Calculated properties

With TPSS, we obtain for neutral aluminum on the tantalum site in HfTaAlC in No. 164 (32-atom cell, from the pure elements) (remark: doubtful: it includes the strain energy of another functional's geometry) a formation energy of 1.8 eV.

Calculations on neutral selenium on the tellurium site in a sheet of WSeTe (36-atom cell, from the pure elements) with r2SCAN (remark: doubtful: it includes the strain energy of another functional's geometry) yield a formation energy of -0.9 eV.

Calculations on a neutral C vacancy (next to 6 Zr) in Zr3NbC4 in R-3m (32-atom cell, from the pure elements) with PBEsol (remark: doubtful: it includes the strain energy of another functional's geometry) yield a formation energy of 1.3 eV.

With PBE, we obtain for a neutral N vacancy (site 2 of 2) in Hf5CN4 in R-3m (30-atom cell, from the pure elements) a formation energy of 3.1 eV.